First-principles data

Calculations on the gas-phase reaction Ni(PF3)4 → Ni(PF3)3 + PF3 with ωB97M-V//PBE0-D3(BJ) (remark: this method missed its lab check) yield a Gibbs free energy change of the reaction at 500 K and 1 bar of 38 kJ mol⁻¹ and a Gibbs free energy change of the reaction at 700 K and 1 bar of -4 kJ mol⁻¹. With PBEsol ΔSCF on r2SCAN+rVV10 geometries, we obtain for a Cl atom (bonded to P; one of 3 alike) of intact adsorbed PCl3 on Ir(111), with a quarter layer of O in fcc hollows (2×2) (coverage 0.98 per nm²) (remark: its lab check passed, but had no case like this; at best metastable, as a reacted form is lower) an E_B(Cl 2p3/2) (E_F = 0, calibrated to one experimental line) of 199.09 eV. Calculations on a bilayer of SnSSe (S-Sn-Se from the bottom) on HfSe2 in AbC CaB stacking (sites lettered from the bottom, anions in capitals, strained to a common lattice) with HSE06-D3(BJ) on r2SCAN+rVV10 geometries (remark: not checked against measurements; sensitive to the layer spacing, which this method didn't relax) yield an E − E(AbC AbC) of 136.02 meV per unit cell. Calculations on Rh in an interstitial position (Rh(i)) in beta-N4Si3 (charge -2, spin 1/2, about C3h symmetry, nucleus: N with 3 Si at 1.73 to 1.78 Å and 1 Rh at 2.55 Å, 2.55 Å from the atom with the most spin, mean of 3 alike) with HSE (remark: this charge is never the stable one) yield an isotropic hyperfine parameter A_iso of ¹⁴N of 16.2 MHz, a nitrogen-14 anisotropic hyperfine parameter (A∥ − a)/2 of 2.70 MHz, a ¹⁴N NQCC of -1.66 MHz, an asymmetry of the EFG tensor of 0.23, a local spin population from Voronoi analysis of 0.055 electrons and a spin-up minus spin-down s occupation in the atom's PAW sphere of 0.006 electrons. Calculations on the Al-B pair (AlMg–BMg) in magnesium oxide (MgO) (global-minimum configuration found for each charge state) with r²SCAN (remark: not checked against measurements) yield an Ω_rel for q = +1 with E_F at the valence-band maximum of -2.1 Å^3 and an Ω_rel for q = +1 with E_F at the conduction-band minimum of 7.7 Å^3. Calculations on Sc diffusion by exchange with a vacancy in vanadium nitride (VN) (#187) (on the V sublattice, in a pair with one V vacancy) with PBEsol on r2SCAN geometries (remark: not checked against measurements; a structure wasn't relaxed in its final electronic state) yield a binding energy of the solute–vacancy pair (positive values mean binding) of 0.67 eV. Calculations on a Ga atom (bonded to 5 O; 3.49 Å from the defect) at an O vacancy holding one H (charge +1; as H on metal; the missing O was bonded to 2 In and 1 Ga; nearest metals Ga at 1.9 Å, In at 2.3 Å, In at 2.6 Å, In at 3.2 Å and In at 3.4 Å) in amorphous In-Ga-O with In:Ga = 2:1 with r²SCAN (remark: not checked against measurements; a learned potential made the glass; without the cell's charged background, about 0.2 eV higher per unit of positive charge; with the core hole its sign may differ) yield a Ga 1s XPS binding energy shift (initial-state approximation) referenced to the mean of all Ga sites in the defect-free film of 0.01 eV and an initial-state chemical shift of the Ga 1s XPS binding energy from the same atom's defect-free value of 0.07 eV. Calculations on Ga-site-doped GaAs (F-43m) with 6.9×10²⁰ B atoms per cm³ (3.12% of that sublattice) (neutral dopants in a periodic supercell, undoped r2SCAN lattice parameters, without SOC) with LAK on r2SCAN geometries (remark: not checked against measurements) yield a doping-induced valence band edge shift (aligned at the host cores) of 0.001 eV, a retained spectral weight at the valence band maximum (VBM) of 98 %, a percentage contribution of boron to the valence band maximum (VBM) of 0.4 %, a dopant-induced CB edge shift (host-core reference) of -0.146 eV, a spectral weight retained by the conduction band edge of 77 % and a B character at the bottom of the conduction band of 4.5 %. Calculations on an ordered monolayer of the silanetriol C8H20O3Si (O-H* + R-Si(OH)3 → O-Si(OH)2R* + H2O, R = octyl) on hydroxylated alpha-Al2O3(1-102), 4.1 terminal OH nm⁻² and 4.1 bridging OH nm⁻² (molecules packed at 4.11 per nm², 1 to a cell) with rev-vdW-DF2 (remark: not checked against measurements; the silanes aren't cross-linked; protons moved, so the layer isn't quite the equation's product) yield a reaction energy per molecule relative to the uncoated surface and gas-phase molecules (negative = favorable) of -2.33 eV and an areal reaction energy ΔE/A (uncoated surface and gas as reference, ΔE < 0 favorable) of -9.6 eV/nm². With DD-PBE0 on HSE06 geometries, we obtain for the Al-Li pair (AlGa–LiGa) in beta-Ga2O3 (#12) (charge -1, spin 1/2, on the Ga site with 4 O at a mean 1.84 Å and the Ga site with 6 O at a mean 2.00 Å, about C1 symmetry, nucleus: Li with 4 O at 1.83 to 2.05 Å, part of the defect, 2.05 Å from the atom with the most spin) an a_iso(⁷Li) of -2.48 MHz, a lithium-7 axial hyperfine parameter (A∥ − a_iso)/2 of 2.91 MHz, a nuclear quadrupole coupling constant of lithium-7 of -0.18 MHz and a local spin population from Voronoi analysis of -0.001 electrons. With DD-RSH-CAM + a hydrogenic model with r2SCAN's band mass, we obtain for a substitutional Zn impurity at the Bi site (ZnBi) in BiSbTe3 (#10) (ordered alloy) (remark: an unsure finite-size correction; spin-orbit coupling matters here, and is left out; this method missed its lab check) an acceptor ionization energy (−1/0) of 0.00 eV and a (−1/0) thermodynamic transition level below the conduction band edge of 0.47 eV. Calculations on a Ti atom (in C2H8NOTi; bonded to O and N, and to 2 O of the surface) of the adsorbed product of the step (O)2Ti(NMe2)2* + H2O → (O)2Ti(NMe2)(OH)* + HNMe2 (earlier: Ti(NMe2)4 binds at O-H and loses NMe2 as HNMe2, then the grafted group loses NMe2 as HNMe2 to another O-H) on hydroxylated anatase TiO2(001) surface (4.7 terminal OH/nm²) (surface coverage 0.78 nm⁻²) with HSE06 ΔSCF on r2SCAN+rVV10 geometries (remark: its lab check passed, but had no case like this; the real surface's full reconstruction is left out; one NMe2 had taken a further hydrogen beforehand, which the equation doesn't show; the product may have lower forms; less sure, as electrons probably drifted into a level that the hole pulls down; less sure for a transition metal in a compound) yield an E_B(Ti 2p3/2) − E_B(substrate Ti 2p3/2) of -0.38 eV. Calculations on Mo in an interstitial position (Mo(i)) in gallium aluminum phosphide (GaAl3P4) (#215) (ordered alloy, chemical potentials referenced to the elemental phases) with rev-vdW-DF2 with HSE06 band edges (remark: a lower state may be missing; not checked against measurements) yield a formation energy with the Fermi level at midgap of 3.03 eV and a q minimizing the formation energy E_f(q) at E_F = E_g/2 above the VBM of 0.00 e. With GGA-PBEsol, we obtain for wurtzite-type AlN with magnesium substituted on 16.7% and titanium on 16.7% of the cation sites ((0001)-oriented film at +2% biaxial strain, single Al32Mg8Ti8N48 special quasirandom structure) (remark: the same calculation in HSE06 missed its lab check) a calculated electronic band gap (counting any defect levels) of 1.54 eV. Calculations on a shorted capacitor of polar (Pca21) Hf0.5Zr0.5O2 (001) between Ta-ended TaN(111) electrodes (8 cation planes thick, ordered alloy, rock-salt TaN strained to fit the film, abrupt single-domain model, polarization counted from cubic fluorite, with 1/2 O removed and 1/2 F added for each outermost cation at its top interface, polarized away from the top interface, at the interface that the polarization points away from) with r2SCAN+rVV10 (remark: not checked against measurements) yield a maximum O–cation rumpling at the film's termination (positive for O outward) of 1.68 Å. Calculations on the etch step (*Ge)SiH(OH)2 + H2O(g) → *GeH + SiH(OH)3(g) (H2O breaking the last Si-Ge back bond) on Ge(111) surface with each topmost Ge atom bonded to one H atom (A_cell = 1.25 nm²) with r2SCAN+rVV10 (remark: this method missed its lab check on barriers) yield an energy barrier from the adsorbed reactants to the transition state of 1.08 eV, a TS energy relative to isolated reactants of 0.63 eV and a reverse activation barrier with respect to the adsorbed final state of 1.63 eV. With r²SCAN, we obtain for a single H substituting for one O in amorphous In–Si oxide of composition In:Si = 5:1 (q = +1, H–In = 1.77 and 2.09 Å, nearest O at 2.54 Å from H) (remark: a learned potential made the glass; this method's wavenumbers just missed their lab check) a harmonic ν_max of H of 1631 cm⁻¹ and a Bader charge of H of -0.39 e. With RPBE//rev-vdW-DF2, we obtain for the reaction SiH3Cl* → SiH3* + Cl* on Si-terminated CoSi2(111) precovered with 6.3 CH2CHCH2 per nm² (1.12 nm² cell) (remark: not checked against measurements; the surface itself rearranges; the layer rearranges into a higher form than its reference, and a lower one may exist; the search may have missed a lower arrangement of the layer) a Δ_rE for separately adsorbed species of 0.81 eV. With LAK on r2SCAN geometries, we obtain for a Ga atom (bonded to 4 O; 3.55 Å from the defect) at an O vacancy (charge +2; the missing O was bonded to 3 Ga; nearest metals Ga at 2.1 Å, Ga at 2.4 Å, Ga at 3.0 Å, Ga at 3.1 Å and Ga at 3.6 Å) in amorphous In-Ga-O with In:Ga = 1:5 (remark: such values missed their lab check; a learned potential made the glass; includes a lasting rearrangement of the glass) a C_Q(⁷¹Ga) of 28.2 MHz. Calculations on the Si-vacancy pair (SiIn–VIn) in indium phosphide (InP) (charge -1, C1 symmetry, local vibrational mode: the 6th highest of 7, in a phonon gap) with r²SCAN yield a tilt of the defect Si atom's oscillation direction away from ⟨111⟩ of 16 deg. Calculations on a substitutional La atom (LaC) in cubic diamond (C) (charge state q = 0, spin S = 1/2, defect density 1×10²⁰ cm⁻³) with HSE06 (partly with r2SCAN force constants) + T-matrix and Boltzmann transport (remark: the same calculation in r2SCAN missed its lab check; leaves out scattering by the defect's spin or reorientation; rough, as its electronic state depends on the k-points; the force constants are rough) yield a lattice thermal conductivity κ_L at 300 K in the mass-only approximation for defect scattering of 548 W/mK and a κ_L (300 K, defect IFC perturbation only) of 680 W/mK. Calculations on the reaction HI(g) → I(surface) + 1/2 H2(g) on rhodium (100) surface, bare before adsorption, with 7.0 × 10¹⁴ I atoms/cm² adsorbed (1.15 nm² slab cell) with RPBE//r2SCAN+rVV10 (remark: r2SCAN+rVV10 missed its lab check; r2SCAN+rVV10's magnetism here may be an artefact) yield an average reaction energy from zero to this coverage of -1.30 eV. With r2SCAN+rVV10//rev-vdW-DF2, we obtain for the surface reaction Si2H6(ads) → 2 SiH3(ads) on Ru(0001) with 2.5 preadsorbed acetylacetonate ligands per nm² (1.59 nm² cell, acac: acetylacetonate) (remark: the same calculation in rev-vdW-DF2 missed its lab check on clean surfaces' barriers; an adsorbate has partly split; an adsorbed state may be short-lived; it may split as it lands) an activation energy from the adsorbed reactant of 0.91 eV. With binary-encounter-Bethe (BEB) theory on G0W0 levels//ωB97X-D3(BJ), we obtain for gaseous GeCl(NMe2) (name: chloro(dimethylamido)germanium) (remark: not checked against measurements) a ⟨σ_ion v⟩ for Maxwellian electrons at kT_e = 2 eV of 5e-16 m³/s, a ⟨σ_ion v⟩ for Maxwellian electrons at kT_e = 3 eV of 3.8e-15 m³/s, a ⟨σ_ion v⟩ for Maxwellian electrons at kT_e = 5 eV of 2.4e-14 m³/s and a ⟨σ_ion v⟩ for Maxwellian electrons at kT_e = 10 eV of 1.2e-13 m³/s. With r²SCAN, we obtain for a substitutional P impurity at the N site (PN) in aluminum nitride (AlN) (spin-polarized, total moment 0 μB at charge state +2 and 1 μB at charge state +1, not the lowest-energy structure but a metastable one at charge state +2) (remark: one charge would lose its carrier to a band; such energies were too low in their lab check) a vertical emission energy for radiative electron capture at charge state +2 of 1.94 eV and a vertical photoionization energy for hole emission from charge state +2 of 2.96 eV. Calculations on gaseous SiFClBrI (name: bromochlorofluoroiodosilane) with binary-encounter-Bethe (BEB) theory on G0W0 levels//ωB97X-D3(BJ) (remark: not checked against measurements) yield an incident electron energy at maximum ionization cross section of 66 eV. With r2SCAN with HSE06 band edges, we obtain for N in an interstitial position (N(i)) in Aurivillius-phase Bi2O9SrTa2 (#36) (best-case growth conditions for incorporation, μ_N = -1.03 eV with the elemental standard state as zero) (remark: a lower state may be missing; an unsure finite-size correction; not checked against measurements) a formation energy in the +5 charge state with the Fermi level at the valence band maximum of -4.92 eV. Calculations on Pd in an interstitial position (Pd(i)) in cubic BP with r2SCAN with HSE06 band edges (remark: a lower state may be missing; less sure for a partly filled d or f shell) yield a (0/+1) thermodynamic transition level above the valence band edge of 0.38 eV and a donor ionization energy (0/+1) of 1.59 eV. With r²SCAN, we obtain for one P atom captured by the Al monovacancy in OsAl intermetallic (#221) (P neighbouring 8 Os and 6 Al, vacancy creation included, P from PH3 precursor giving off H2, Al removed to its elemental phase) (remark: not checked against measurements) an E_sol (no ZPE) of 0.39 eV and a solution energy E_sol including zero-point energy of 0.19 eV. With LAK with a full core hole on r2SCAN geometries, we obtain for an O atom (neighbours Ga at 1.85 Å (which has 4 O), Ga at 1.86 Å (5 O), Zn at 2.01 Å (5 O)) in amorphous Ga-Zn-O with Ga:Zn = 5:1 (quench 1, defect-free, rearranged to lower energy, 1 eV broadening, energies calibrated to expt. ZnO peak) (remark: not checked against measurements; a learned potential made the glass) a cross section at the 1st of 3 maxima in the O K-edge NEXAFS spectrum of 1.17 Mb, a peak absorption cross section at the oxygen K edge (2nd peak out of 3) of 1.04 Mb and an O K-edge absorption cross section at the 3rd of 3 peaks of 0.38 Mb. With PBEsol on r2SCAN geometries, we obtain for Si vacancy hopping in titanium silicide (TiSi) (#62) (self-diffusion, lattice parameters b < c < a) (remark: not checked against measurements; activation energies built on it missed their lab check) a migration energy for three-dimensional diffusion of 2.80 eV. With PBE0-D3(BJ)//ωB97X-D3(BJ), we obtain for the gas-phase dissociative electron attachment e⁻ + IrCp(vtms) → Ir(vtms)⁻ + Cp (vtms: vinyltrimethylsilane) (remark: not checked against measurements) an E_th (thermochemical, 0 K) of 3.41 eV.